{"formula": "monoclinic MgGeO3", "sg": "#11", "xc": "r2SCAN+rVV10 shifted to the HSE06 gap", "energy at which direct absorption first reaches 1 per micrometre [eV]": 5.30, "theoretical excess of the optical onset over the energy gap [eV]": 0.22, "energy at which direct absorption first reaches 10 per micrometre [eV]": 5.94, "direct absorption coefficient at 589 nm [per μm]": 0.00, "photovoltaic efficiency limit of a 0.5 μm film from direct optical transitions [%]": 0.0}
{"formula": "monoclinic AgMg11Ca", "sg": "#12", "xc": "DFT (r2SCAN)", "reflectivity (450 nm) [%]": 83, "reflectivity (550 nm) [%]": 83, "reflectivity (633 nm) [%]": 82, "reflectivity (650 nm) [%]": 82}
{"formula": "orthorhombic Ba4PCl5", "sg": "#71", "xc": "r2SCAN+rVV10", "effective hole mass parallel to a [mₑ]": 1.6, "hole effective mass along the b axis [mₑ]": 32}
{"formula": "tetragonal ordered CaNi2Sn0.5Ge1.5", "sg": "#115", "xc": "DFT (r2SCAN)", "heat of formation [eV atom⁻¹]": -0.49}